formula	method	TS C···H distance (bond cleavage) [Å]	imaginary frequency of the transition state (magnitude, rigid slab) [cm-1]	total net Bader charge of the adsorbed species in the TS geometry [e]	zero-point energy correction to the forward activation energy [eV]
H-transfer step from adsorbed CH3C(C)CCH2 to the Ru(0001) surface, CH3C(C)CCH2* → CH3C(C)CCH* + H*	rev-vdW-DF2	1.52	826	-0.89	-0.14